Calculated properties

VSi in Pnma / r2SCAN (remark: without LO-TO splitting) / highest Γ-point phonon frequency 489 cm-1
Hg5S3Te2 in I-4m2 / r2SCAN (remark: without LO-TO splitting) / highest Γ-point phonon frequency 242 cm-1
SrPbF6 in R-3, +6.75% shear strain between [1-100] and [11-20] / PBEsol (remark: without LO-TO splitting) / highest Γ-point phonon frequency 536 cm-1
MgAlIn2 in I-4m2, under biaxial strain of +3% in the (001) plane, other dimensions fixed / PBEsol (remark: without LO-TO splitting) / highest Γ-point phonon frequency 178 cm-1
3R-NbSe2 in R3m, +1% biaxial strain in the (0001) plane / BEEF-vdW (remark: without LO-TO splitting) / highest Γ-point phonon frequency 266 cm-1
CdSnZn2Te4 in C2/m / PBEsol (remark: without LO-TO splitting) / highest Γ-point phonon frequency 145 cm-1
KNaCs2Se2 in P4mm / SevenNet-l3i5 (machine-learned potential) (remark: without LO-TO splitting) / highest Γ-point phonon frequency 195 cm-1
HgBe3Te4 in Amm2 / r2SCAN (remark: without LO-TO splitting) / highest Γ-point phonon frequency 476 cm-1